According to r²SCAN+rVV10, tin-119 Mössbauer spectra of SnCs2Te2Se (No. 12) has an isomer shift (IS) at the Sn site relative to CaSnO3 or SnO2 of 1.67 mm/s, a quadrupole splitting (QS) at the Sn site of 1.10 mm/s, a Vzz at the Sn nucleus of -12.2 ×10²¹ V/m² and an EFG asymmetry (Sn) of 0.74.

According to r²SCAN, Rh4SiSb3 (No. 6) has a DOS at the Fermi level (SOC included) of 0.34 per eV per atom.